Calculated properties

* RhMoZr2 (Fm-3m, no. 225), (110) facet, thickness t = 9.2 Å: HSE06 hybrid DFT calculated band-gap energy 0.00 eV